We ran AM05 on HfNbSi2O7 [C2] (on the lattice of HfVSi2O7) and found that its density of states within about 0.4 eV of the Fermi level is 0.414 states/eV per atom.